{"compound": "first transition state in the aqueous cleavage of the Ge-Ge bond of Ge(GeH3)(OH)2-GeH3 (a cluster model of germanium) by HF2⁻", "system": "2 further explicit waters, etchant at 1 mol/L, direct path with no adduct; at this point: Ge-F forms and Ge-Ge breaks", "method": "ωB97M-V/SMD//B3LYP-D4", "Wiberg bond order between the central Ge and the leaving Ge": 0.10, "charge of the central Ge in Knizia's intrinsic atomic orbital scheme [e]": 1.34, "IAO-derived partial atomic charge on the Ge being displaced [e]": -0.40, "Wiberg bond index (WBI) for the incipient Ge–F bond": 0.55}
{"compound": "second transition state in the aqueous cleavage of the Ge-Ge bond of Ge(GeH3)2(OH)-GeH3 (a cluster model of germanium) by water (helped by NH3)", "system": "3 further explicit waters, etchant at 1 mol/L, associative path; at this point: Ge-Ge breaks", "method": "ωB97M-V/SMD//B3LYP-D4", "Wiberg bond order between the central Ge and the leaving Ge": 0.33, "charge of the central Ge in Knizia's intrinsic atomic orbital scheme [e]": 0.79, "IAO-derived partial atomic charge on the Ge being displaced [e]": -0.29}
{"compound": "first transition state in the aqueous cleavage of the Ge-Ge bond of Ge(GeH3)(OH)2-GeH3 (a cluster model of germanium) by HF", "system": "1 further explicit water, etchant at 1 mol/L, direct path with no adduct; at this point: Ge-F forms, Ge-Ge breaks and H transfer", "method": "ωB97M-V/SMD//B3LYP-D4", "Wiberg bond order between the central Ge and the leaving Ge": 0.29, "charge of the central Ge in Knizia's intrinsic atomic orbital scheme [e]": 1.28, "IAO-derived partial atomic charge on the Ge being displaced [e]": -0.24, "Wiberg bond index (WBI) for the incipient Ge–F bond": 0.48}
{"compound": "GeH2(GeH3)-GeH3 (Ge cluster model), second transition state of Ge-Ge bond cleavage by HF2⁻ in aqueous solution", "system": "4 further explicit waters, etchant at 1 mol/L, direct path with no adduct; at this point: H transfer", "method": "ωB97M-V/SMD//B3LYP-D4", "remark": "the vibrations don't confirm a saddle", "Wiberg bond order between the central Ge and the leaving Ge": 0.05, "charge of the central Ge in Knizia's intrinsic atomic orbital scheme [e]": 0.70, "IAO-derived partial atomic charge on the Ge being displaced [e]": -0.18}
{"compound": "the first intermediate in the aqueous cleavage of the Ge-Ge bond of Ge(OH)2F-GeH3 (a cluster model of germanium) by HF", "system": "3 further explicit waters, etchant at 1 mol/L, associative path; at this point: adduct", "method": "ωB97M-V/SMD//B3LYP-D4", "Wiberg bond order between the central Ge and the leaving Ge": 0.91, "charge of the central Ge in Knizia's intrinsic atomic orbital scheme [e]": 1.42, "IAO-derived partial atomic charge on the Ge being displaced [e]": 0.29}
{"compound": "first transition state in the aqueous cleavage of the Ge-Ge bond of GeH(GeH3)2-GeH3 (a cluster model of germanium) by HF with H3O⁺", "system": "3 further explicit waters, etchant at 1 mol/L, its parts already together, dissociative path; at this point: Ge-Ge breaks and 2 H transfers", "method": "ωB97M-V/SMD//B3LYP-D4", "Wiberg bond order between the central Ge and the leaving Ge": 0.49, "charge of the central Ge in Knizia's intrinsic atomic orbital scheme [e]": 0.17, "IAO-derived partial atomic charge on the Ge being displaced [e]": 0.45}
{"compound": "the intermediate in the aqueous oxidation of the Ge-Ge bond of GeH2(OH)-GeH3 (a cluster model of germanium) by peracetic acid with HF", "system": "3 further explicit waters, etchant at 1 mol/L, its parts already together, multistep oxidation; at this point: adduct", "method": "ωB97M-V/SMD//B3LYP-D4", "Wiberg bond order between the central Ge and the leaving Ge": 0.97, "charge of the central Ge in Knizia's intrinsic atomic orbital scheme [e]": 0.65, "IAO-derived partial atomic charge on the Ge being displaced [e]": 0.27}
{"compound": "second transition state in the aqueous cleavage of the Ge-Ge bond of Ge(OH)2-Ge on an edge of a ten-atom cage cut from germanium and capped with H, as on a (100) face (a cluster model of germanium) by F⁻", "system": "3 further explicit waters, etchant at 1 mol/L, associative path; at this point: Ge-Ge breaks", "method": "ωB97M-V/SMD//B3LYP-D4", "Wiberg bond order between the central Ge and the leaving Ge": 0.08, "charge of the central Ge in Knizia's intrinsic atomic orbital scheme [e]": 1.36, "IAO-derived partial atomic charge on the Ge being displaced [e]": -0.39}